{"formula": "CH₂N(CH₂)CHCH* → CH₂NCH₂* + C₂H₂* step on the Ni-terminated (100) facet of δ-Ni₂Si, indexed with b < a < c", "xc": "harmonic transition-state theory on RPBE//rev-vdW-DF2", "log10 of the forward rate constant in s⁻¹ (200 °C)": 5.5, "log10 of the forward rate constant in s⁻¹ (300 °C)": 7.0, "log10 of the forward rate constant in s⁻¹ (400 °C)": 8.1, "log10 of the backward rate constant in s⁻¹ (300 °C, per site at unit coverages)": 4.6}
{"formula": "fluorinated monoclinic HfO2(-111), with 18.3 F per nm²", "case": "ligand transfer F* + SiCl3(CH3) → Cl* + SiFCl2(CH3), which hands Cl to a top Hf atom (originally bonded to 5 F and 3 O), 1.31 nm² cell", "xc": "transition-state theory on rev-vdW-DF2//r²SCAN+rVV10", "remark": "r2SCAN+rVV10 missed its lab check on barriers; the products lie above the transition state; the starting site has a lower form; the surface is metastable, as it has a lower form", "log10 of the rate of crossing the barrier in s⁻¹ (from the gas at 1 Torr, per free site, 150 °C)": -9.5, "log10 of the rate of crossing the barrier in s⁻¹ (from the gas at 1 Torr, per free site, 250 °C)": -7.7, "log10 of the rate of crossing the barrier in s⁻¹ (from the gas at 1 Torr, per free site, 350 °C)": -6.5, "log10 of the rate constant of crossing the barrier in s⁻¹ (from the adsorbed state, 150 °C)": -1.8, "log10 of the rate constant of crossing the barrier in s⁻¹ (from the adsorbed state, 250 °C)": 0.6, "log10 of the rate constant of crossing the barrier in s⁻¹ (from the adsorbed state, 350 °C)": 2.3}
{"formula": "substrate-free ZrO₂ film with a thickness of 6 cation layers, cut parallel to the (001) plane of the polar Pca21 crystal", "case": "polar axis c, bare, faces named by its polarization as cut", "xc": "r²SCAN on r²SCAN+rVV10 geometries", "remark": "not checked against measurements", "energy of the crystal that it was cut from relative to the bulk monoclinic (P21/c) phase [meV per cation]": 50.0}
{"formula": "dissociative electron ionisation of an isolated SnClBr₂ molecule into SnClBr⁺, atomic bromine and 2 outgoing electrons", "xc": "PBE0-D3(BJ)//ωB97X-D3(BJ)", "remark": "not checked against measurements", "thermochemical threshold energy at 0 K [eV]": 11.09}
{"formula": "substitutional Ru at the Nb site 0.7 Å below the Si-terminated NbSi₂(10-12) surface", "xc": "rev-vdW-DF2", "remark": "this method missed its lab check on pure metals", "substitution energy (Ru taken from solid Ru, Nb returned to solid Nb) [eV]": -0.15, "segregation energy (from the like site 4.1 Å deep, negative if this site is favored) [eV]": -0.91}
{"formula": "Ge in place of one Rh atom 2.2 Å below the Rh(111) surface", "xc": "BEEF-vdW on rescaled rev-vdW-DF2 geometries", "remark": "the same calculation in rev-vdW-DF2 missed its lab check on pure metals", "substitution energy (Ge taken from solid Ge, Rh returned to solid Rh) [eV]": -0.89, "segregation energy (from the like site 4.3 Å deep, negative if this site is favored) [eV]": -0.27}
{"formula": "amorphous In-Ga-Zn oxide (In:Ga:Zn = 2:1:2)", "case": "O atom (bonded to 1 In and 2 Zn; 2.55 Å from the defect) at interstitial H (charge +1; as a hydroxyl; nearest metals Zn at 2.4 Å, Zn at 2.5 Å, In at 2.8 Å, Ga at 3.0 Å and In at 3.1 Å)", "xc": "LAK on r²SCAN geometries", "remark": "such values missed their lab check; a learned potential made the glass; the sign means little, as η is near 1", "quadrupole coupling C_Q of ¹⁷O [MHz]": -3.07}
{"formula": "CHCHCHCHCHCHCCH* → CHCHCHCHCCH* + C₂H₂* on Al-terminated θ-CuAl₂(001)", "xc": "rev-vdW-DF2", "remark": "the surface itself rearranges", "C-C distance in the transition state (breaking bond) [Å]": 2.22, "magnitude of the transition state's imaginary frequency (rigid slab) [cm-1]": 217, "net Bader charge on the adsorbate in the transition state [e]": -5.02, "zero-point correction to the forward barrier [eV]": -0.08}
{"formula": "amorphous indium-gallium oxide (2:1 In:Ga)", "case": "O atom (bonded to 3 Ga; to 1 In and 2 Ga without the defect; 3.23 Å from the defect) at interstitial H (charge +1; as a hydroxyl; nearest metals Ga at 2.3 Å, Ga at 2.5 Å, In at 2.7 Å, In at 3.1 Å and In at 3.3 Å)", "xc": "HSE06 on r²SCAN geometries", "remark": "such values missed their lab check; a learned potential made the glass; includes a lasting rearrangement of the glass", "quadrupole coupling C_Q of ¹⁷O [MHz]": 5.72}
{"formula": "gas-phase ligand-exchange reaction SiBr₄ + AlH₃ → SiHBr₃ + AlH₂Br", "xc": "ωB97M-V//ωB97X-D3(BJ)", "remark": "not checked against measurements", "transition-state enthalpy at 298 K (relative to the separated reactants, singlet path, step 2 of 2) [kJ/mol]": 5.3}
{"formula": "interstitial H in amorphous Ga-Zn oxide (Ga:Zn = 1:5)", "case": "150-atom sample no. 7, Fermi level at the conduction band minimum, against ½H2", "xc": "HISS", "remark": "a learned potential made the glass; the activation energy is too high, to judge by measurements", "lowest formation energy plus long-range migration barrier (charge +1) [eV]": 0.81}
{"formula": "wurtzite GaN with Mg on 6.25% of the cation sites and W on 2.08% of the cation sites", "case": "stress-free, one quasi-random Ga44Mg3WN48 cell, single domain", "xc": "r2SCAN", "remark": "not checked against measurements", "piezoelectric constant e33 [C/m²]": 0.79, "piezoelectric constant e31 [C/m²]": -0.41, "piezoelectric constant e15 [C/m²]": -0.26, "piezoelectric constant e31,f of a clamped film [C/m²]": -0.62}